First-principles data

At the HSE06 level, Ga2ScAsS3 (Cm) shows a calculated energy band gap of 1.82 eV.
At the r2SCAN+D4 level, Zn2CdSe2Te (Cmc21) shows an average volume per atom of 26.1 A^3/atom.
At the WC level, Mg6In2N (Fm-3m) shows an E_f of -0.29 eV/atom.
According to HSE06, HfTa2W3C6 (P4/mmm) has an average volume per atom of 10.8 A^3/atom.
At the r2SCAN level, RaS2 (C2/c) (biaxially strained by +0.8% in the (001) plane) shows an E(ε) − E(0) of 0.599 meV/atom and a half-trace of the in-plane stress tensor (compression negative) of 0.362 GPa.
At the vdW-DF3-opt1 level, H5NI2 (Imm2) shows an average volume per atom of 18.7 A^3/atom.
At the v2-sregTM level, ordered Mg1.5Zn0.5SnO4 (R-3m) (remark: doubtful) shows a hole effective mass (harmonic mean over directions) of 1.915 m_e.
According to TM, In2SbS (P4/mmm) has an average DOS within approximately ±0.2 eV of the Fermi level of 0.313 states/eV per atom.
According to LDA, SnS2 (tin disulfide) (Fd-3m) (uniaxially strained by -3.6% along [001], zero transverse strain) has a softest optical mode frequency at q = 0 (negative if unstable) of 56.74 cm^-1.
According to PET-OMat-S (machine-learned potential), Ru2NiAl3 (P4/mmm) has an average volume per atom of 13.1 A^3/atom.
At the PBEsol+U level, Cd3Zn3S2Se4 (Cm) shows a hole effective mass (harmonic mean over directions) of 0.277 m_e.
At the PBEsol level, ordered Cs0.5Rb0.5H (R3m) shows an average volume per atom of 27.8 A^3/atom.
At the r2SCAN level, RbNaTeI6 (P312) (remark: doubtful: two programs disagree under PBEsol) shows a CBM effective mass of 1.56 m_e.
According to MGGAC, Co2PdSn4 (R-3m) (biaxially strained by +0.75% in the (0001) plane) has an average DOS within approximately ±0.2 eV of the Fermi level of 0.578 states/eV per atom.
According to mTASK, sphalerite (zinc sulfide) has a calculated energy band gap of 4.12 eV. As measured, it has a band gap of 3.6 eV (β, 0 K).
According to r2SCAN, TiAu4 (I4/m) has a lattice parameter a of 6.533 angstrom, a c of 3.972 angstrom, a crystallographic density Dx of 16.37 g/cm³, an avg. NN distance rNN of 2.807 angstrom, a distance from gold to the closest atom in its first coordination shell of 2.798 angstrom and a longest Au bond length in the first coordination shell of 3.034 angstrom. When it is measured, a = 6.485 Å (NiMo4 type).
According to MACE-MPA-0+D3(BJ) (machine-learned potential), AlClIBr (P1) has a G_VRH of 7.56 GPa, a Young's modulus E in the Hill approximation of 19.85 GPa, a maximum zone-centre vibrational frequency of the computational cell of 370.6 cm^-1, an energy relative to the composition-weighted average of AlClBr2 and AlClI2 in their P1 forms of 8.231 meV/atom and a Hill-averaged Poisson ratio of 0.313.
According to AM05, TaHfMo2P4 (Amm2) has an E_f of -0.92 eV/atom.
According to TASK, GaBNP (P3m1) (biaxially strained by -3% in the (10-10) plane) has a calculated smallest valence-to-conduction band gap at the same k-point of 0.968 eV.
At the TPSS level, Zr3MoAu2 (P4/mmm) (remark: doubtful: it includes the strain energy of another functional's geometry) shows an E_f of -0.39 eV/atom.
According to PBEsol, ZrVN2 (Pmma) (using the ZrTiN2 cell parameters) has a magnetic moment per atom of 0.15 μ_B/atom.
At the MS0 level, ZnPb2I6 (C2/m) shows a CBM effective mass of 0.51 m_e.
At the r2SCAN level, PtAl6 (C2/m) shows an EPC constant λ of 0.417 and a mean free path of electrons at room temperature of 13.42 nm.
At the HSE06 level, Mg2SnPbS2Se2 (Cm) (-2% uniaxial strain along [001]) shows a calculated smallest valence-to-conduction band gap at the same k-point of 1.968 eV.